Experiment gives Al2Se3 (defect wurtzite, P63mc) a density of 3.91 g/cm³. Experiment gives Al2Se3 (wurtzite, P63mc) a band gap of 3.1 eV (298 K).
Q: What does HSEsol give for aluminum selenide in Cc?
A: The computed lowest direct bandgap is 2.87 eV and the D_calc is 3.94 g cm⁻³.

Task: estimate the HSE06 result for PtGaSe3 in P3m1.
Answer: computed lowest direct bandgap 1.45 eV

Q: What does HSE06 give for Rb2NiI4 in P4/mmm?
A: The computed lowest direct bandgap is 2.45 eV.

Q: What does r2SCAN give for calcium copper oxychloride in I4/mmm?
A: The computed lowest direct bandgap is 1.24 eV.

Q: What does HSE06 give for Ra2LaBiO6 in R-3?
A: The computed lowest direct bandgap is 3.76 eV.

Q: What does HSE06 give for K2ZnSiTe4 in C222?
A: The computed lowest direct bandgap is 1.43 eV.

Q: What does HSE06 give for Tl2HgO2 in Cmce?
A: The computed lowest direct bandgap is 1.87 eV.

Task: estimate the HSE06 result for Li2AlRhS4 in P2_1/m.
Answer: computed lowest direct bandgap 1.34 eV

Task: estimate the HSE06 result for LiAsTeS in P2_1/m.
Answer: computed lowest direct bandgap 0.47 eV

Q: What does HSE06+D3 give for In2SnTe in I-42d?
A: The computed lowest direct bandgap is 0.54 eV, the D_calc is 5.70 g cm⁻³ and the ΔE vs. competing phases is 59 meV/atom.

Q: What does HSE06 give for ordered MoTe1.4Se0.6 in R3m?
A: The computed lowest direct bandgap is 0.23 eV.

Q: What does r2SCAN+U+rVV10 give for iron(II) fluoride in P-3m1?
A: The computed lowest direct bandgap is 2.74 eV.

Q: What does HSE06 give for FeTe3I2 in Cmcm?
A: The computed lowest direct bandgap is 0.94 eV.

Task: estimate the r2SCAN+rVV10 result for Na3Sr3GaP4 in P6_3mc.
Answer: computed lowest direct bandgap 1.01 eV

Task: estimate the PBE result for SrBiO2Br in I4mm.
Answer: computed lowest direct bandgap 2.37 eV

Q: What does HSE06 give for silver tetrafluoroaurate in C2/m?
A: The computed lowest direct bandgap is 2.43 eV.